Computed values

crystal & symmetry & case & functional & result \\
\hline
Cu2MgSnSSe3 & Cm & on the lattice of Cu2CdSnSSe3 & r2SCAN & computed direct gap E$_g$,dir 0.267 eV \\
MgBePb2P4 & I-4 & - & DD-PBE0 & computed direct gap E$_g$,dir 0.629 eV \\
Ge$_2$Bi$_2$S$_5$ & P-3m1 & - & HSE06 & computed direct gap E$_g$,dir 1.040 eV \\
B$_4$PAsSb$_2$ & R3m & under uniaxial strain of -1% in the [11-20] direction & HSE06 & computed direct gap E$_g$,dir 2.022 eV; strain-induced change in total energy 1.294 meV/atom; axial stress under uniaxial loading (tensile positive) -2.766 GPa \\
Be$_2$MgHgSe$_4$ & I-4 & - & PBEsol & computed direct gap E$_g$,dir 1.651 eV \\
In$_3$PS$_3$ & Cm & - & HSE06 & computed direct gap E$_g$,dir 1.577 eV \\
Rb$_2$Mg$_2$PSb & P4mm & - & r2SCAN & computed direct gap E$_g$,dir 1.602 eV \\
CaS$_3$ & Aea2 & - & DD-RSH-CAM & computed direct gap E$_g$,dir 2.445 eV \\
C3IN & P21/m & at 1.5 GPa & r2SCAN0 & computed direct gap E$_g$,dir 4.987 eV \\
GaScInN3 & Imm2 & - & LDA & computed direct gap E$_g$,dir 1.451 eV \\
BaTaBiO$_6$ & P312 & - & HSE06 & computed direct gap E$_g$,dir 3.103 eV; modulus of rigidity (Hill average) 34.64 GPa; Young's modulus E in the Hill approximation 91.38 GPa; elastic stiffness constant C$_{11}$ 189.7 GPa; elastic stiffness constant C$_{12}$ 102.8 GPa; elastic stiffness constant C$_{13}$ 44.36 GPa \\
ZnSiO3 & R3c & - & PBEsol+U & computed direct gap E$_g$,dir 3.919 eV \\
monoclinic InTaO$_4$ & - & - & DD-r2SCANH & computed direct gap E$_g$,dir 6.385 eV \\
LaRhTe & F-43m & - & OFR2 & computed direct gap E$_g$,dir 1.129 eV \\
gamma-GeSi$_2$N$_4$ & - & - & DD-r2SCANH & computed direct gap E$_g$,dir 5.203 eV \\
RbCsSe & P4/nmm & - & HSE06 & computed direct gap E$_g$,dir 2.511 eV \\